Computed values

* 4H-silicon carbide (P6$_{3}$mc), Ti–H defect pair (Ti$_{\mathrm{Si}}$–H$_{\mathrm{i}}$), 4H polytype, charge 0, spin 1/2, on the quasi-cubic site of Si, about Cs symmetry, nucleus: C with 3 Si at 1.83 to 1.85 Å and 1 Ti at 1.98 Å, 1.98 Å from the atom with the most spin, mean of 2 alike: r²SCAN on HSE06 geometries (remark: this charge is never the stable one; in a test radical the isotropic part was over 25% off the all-electron value) isotropic ¹³C hyperfine coupling constant -8.53 MHz, dipolar ¹³C hyperfine coupling constant T (A∥ = a$_{iso}$ + 2T) -0.57 MHz